Computed values

| compound | space group | system | theory | remark | result |
|---|---|---|---|---|---|
| cubic boron arsenide | - | interstitial hydrogen, charge -1, C3v symmetry, local vibrational mode: the highest of 4, mainly a stretch of B-H | r²SCAN | - | proportion of the vibrational mode's kinetic energy localised on the hydrogen of the defect 0.94; squared amplitude of the normalized mass-weighted eigenvector on a B atom 1.20 Å from the defect H 0.06; tilt of the defect H atom's oscillation direction away from ⟨111⟩ 0 degrees |
| In_3 on fully CH3-terminated Si(111) (one CH3 on each top Si atom) | - | not reacted with the substrate | rev-vdW-DF2 | the same calculation in r2SCAN+rVV10 missed its lab check | energy change on going from the flat-lying to the heaped or upright form 0.04 eV |
| atomic I adsorbed on Al-terminated θ-CuAl2(001) precovered with 6.8 CH3 per nm² | - | A = 1.46 nm² | r2SCAN+rVV10//rev-vdW-DF2 | the same calculation in rev-vdW-DF2 missed its lab check on clean surfaces; the surface itself rearranges; the layer rearranges into a higher form than its reference, and a lower one may exist | E_ads (negative if bound) -2.72 eV; shift in adsorption energy vs. the clean surface (positive if weaker) 0.26 eV |
| gas-phase electron-impact dissociative ionization SeH(NiPr2) + e⁻ → NiPr2⁺ (rearranged) + SeH + 2e⁻ | - | - | CCSD(T)//ωB97X-D3(BJ) | not checked against measurements | thermodynamic energy threshold E_thr at 0 K 6.63 eV |
| gaseous Pd(C11H11N2)(acac) (C11H11N2 has SMILES Cc1cc(C)c(-c2ccccn2)[n-]1) | - | from the crystal with space group P21/c, 8 formula units per primitive cell | rev-vdW-DF2 | - | electric dipole moment 3.06 D; average Pd–O bond length 2.006 Å; average Pd–N bond length 2.000 Å |
| gas-phase abstraction reaction of ZrF4 with SiCl3 to give ZrF3 and SiCl3F | - | - | PW6B95-D3(BJ)//ωB97X-D3(BJ) | the same calculation in ωB97M-V missed its lab check on activation energies | doublet TS enthalpy relative to isolated reactants (T = 298 K) 15.0 kJ mol⁻¹ |
| InGaZnO4 (R3m) with Ge on 11.1% of the Zn sites (1.4×10²¹ cm⁻³) | - | crystal with Ga and Zn in separate layers, periodic array of neutral dopants, at the undoped r2SCAN lattice, site symmetry m, no spin-orbit coupling | TASK on r2SCAN geometries | not checked against measurements | E_F relative to the CB edge (undoped host, rigid bands, equal number of added electrons) 1.793 eV; g(E_F) of the undoped host in the rigid-band model at equal electron concentration 3.1e+21 per eV per cm³ |
| hexagonal lanthanum(III) oxide | P-3m1 | oxygen vacancy paired with lanthanum-site germanium, charge +3, on the O site with 6 La at 2.73 Å and the O site with 4 La at 2.37 to 2.45 Å, atom: O with 1 Ge at 1.78 Å and 3 La at 2.52 to 2.90 Å, 1.8 Å from the defect | HSE06 ΔSCF on r2SCAN geometries | such values missed their lab check | O 1s binding energy shift with respect to the corresponding site in the pristine bulk 1.54 eV; ΔE_B(O 1s) relative to the perfect-crystal O site average 1.67 eV |
| excess Mo atom in non-crystalline GeS2 | - | q = +1 e, Fermi level in mid-gap, arithmetic mean over the global-minimum sites of the cells | r2SCAN+rVV10 on r2SCAN geometries | not checked against measurements; a learned potential made the glass; the guest binds to a flaw of the glass in some cells | solution energy relative to bulk Mo 0.09 eV; formation energy with μ_Mo set to the energy of an isolated Mo atom -5.89 eV |
| an extra Mg atom in amorphous WO3 | - | Fermi level at mid-gap | HSE06 on r2SCAN geometries | not checked against measurements; a learned potential made the glass | ground-state charge state 2 e |
| SiH2I2* → SiHI2* + H* step on Si-terminated t-MoSi2(112) at a PF3 precoverage of 4.0 nm⁻² | - | A = 1.24 nm² | optB88-vdW//rev-vdW-DF2 | the same calculation in rev-vdW-DF2 missed its lab check on clean surfaces' barriers; the surface itself rearranges; the layer rearranges into a lower form than its reference; an adsorbed state may be short-lived; the layer has a lower arrangement that the search missed; the search may have missed a lower arrangement of the layer; only an estimate, as no saddle converged | transition-state energy relative to the separately adsorbed products 2.37 eV |
| OH-terminated amorphous SiO2 (4.1 OH nm⁻²) | - | band of the Si-O stretch of OH bonded to Si (mixed with the bend of OH bonded to Si; the lower in wavenumber of 2 such; one mode per cell) at the reacting site after the step O-H* + Si(nPr)Cl3 → O-Si(nPr)Cl2* + HCl, simulation cell of 1.5 nm² | GGA-PBEsol | such values missed their lab check in r2SCAN+rVV10; one small patch, and a learned potential made the glass; the product may have lower forms | harm. freq. 899 1/cm |
| CH3 on ethylbenzene-modified Mo(321) (1.2 ethylbenzene molecules nm⁻²) | - | 1.67 nm² cell, PhEt: ethylbenzene | optB88-vdW//rev-vdW-DF2 | the same calculation in rev-vdW-DF2 missed its lab check on clean surfaces; the clean surface's cell may differ in width | shift in adsorption energy vs. the clean surface (positive if weaker) 0.01 eV |
| aqueous-phase scission of the Si-N linkage of the cluster Si(NH2)(OH)2-NH2 (model for Si3N4) by HO2⁻, keeping the anion's O-O bond unbroken | - | explicit solvation by 3 further H2O, 1 mol dm⁻³ etchant, by an associative mechanism | r2SCAN-D4/SMD//B3LYP-D4 | this method missed its lab check | Gibbs free energy of the product complex relative to the separated reactants at 25 °C -43.4 kJ mol⁻¹ |
| adsorbed Pt monomer on Cu(100) stretched biaxially by 3% | - | - | transition-state theory on PBEsol with r2SCAN+rVV10's prefactor | not checked against measurements; the prefactor is assumed, and may be tenfold off | rate per path of the adatom exchange mechanism with a surface-layer atom at 25 °C 13000 s⁻¹; rate per path of the adatom exchange mechanism with a surface-layer atom at 100 °C 610000 s⁻¹; rate per path of the adatom exchange mechanism with a surface-layer atom at 250 °C 4.9e+07 s⁻¹; rate per path of the adatom exchange mechanism with a surface-layer atom at 400 °C 5.5e+08 s⁻¹ |
| In-Zn-O in the amorphous phase (In:Zn at. ratio 5:1) | - | O atom (bonded to 3 In and 1 Zn; 2.61 Å from the defect) at an O vacancy with one H 4.1 Å away (charge +1; as H on metal; the missing O was bonded to 4 In; the metals nearest to the vacant site are In at 2.2 Å, In at 2.3 Å, In at 2.5 Å, In at 2.7 Å and Zn at 2.9 Å) | r²SCAN | such values missed their lab check; a learned potential made the glass | NQCC C_Q for ¹⁷O -1.42 MHz; asymmetry parameter η of the electric field gradient tensor 0.63 |